[HSE06] Ta3TiVN5 in P3m1: theoretical band gap = 0.0 eV
[HSE06] MoPb2 in I4/mcm: theoretical band gap = 0.0 eV
[HSE12] rhombohedral Y2Rh3Ge in R-3m, No. 166: theoretical band gap = 0.0 eV
[MS-PBEl] tetragonal HfTiAg in P4/nmm, No. 129: theoretical band gap = 0.0 eV
[HSE06] trigonal MgCdZnO3 in P3m1, No. 156, uniaxial [1-100] strain of -0.75%: theoretical band gap = 2.0 eV
[HISS+SOC] monoclinic TlAlPAs in Cm, No. 8: theoretical band gap = 1.2 eV
[r²SCAN+rVV10] TiV2S4Se2 in P-3m1: theoretical band gap = 0.0 eV
[HSE06] trigonal HgZn5S5Se in P3m1, No. 156: theoretical band gap = 1.9 eV
[r2SCAN] CeSnO4 in P4/mmm: theoretical band gap = 1.2 eV
[MGGAC] monoclinic SnGeMnTe4 in Cm, No. 8: theoretical band gap = 0.0 eV
[HSE06] TiVMoRu in F-43m: theoretical band gap = 0.0 eV
[LDA] trigonal TiMnTe4 in P-3m1, No. 164, [11-20]–[0001] shear strain: +1.5%: theoretical band gap = 0.0 eV
[HSE06] trigonal NaCaInF6 in P3, No. 143: theoretical band gap = 6.8 eV
[HISS+SOC] Hf2ZrSeTe5 in P3m1, at 4 GPa: theoretical band gap = 0.0 eV
[rVV10] α-As, uniaxial [11-20] strain of -1%: theoretical band gap = 0.0 eV; vs lab value: unstrained As (grey amorphous): band gap = 1.2 eV (300 K)
[HSE06] monoclinic Cu2TiS3 in C2/m, No. 12: theoretical band gap = 1.1 eV